According to PET-MAD-S 1.6 (machine-learned potential), Cu<sub>3</sub>ZnPd<sub>2</sub> in P-3m1 (remark: doubtful: the cell and its end members may not have kept one structure) has an energy of mixing from CuZn and CuPd in the Pm-3m structure of -48.57 meV/atom.